First-principles data

* t-HfO2:Be (P42/nmc) with 3.12% Be on the cation sublattice and 1.56% charge-compensating V_O on the O sublattice, 0% biaxial strain relative to the polar phase's (111) plane, lowest-energy orientation for this phase, one Hf31BeO63 SQS cell: r2SCAN+rVV10 (remark: not checked against measurements; the tetragonal cell is distorted, and is tetragonal only on average) shortest edge of the pseudocubic cell 5.055 Å, middle edge of the pseudocubic cell 5.068 Å, longest edge of the pseudocubic cell 5.173 Å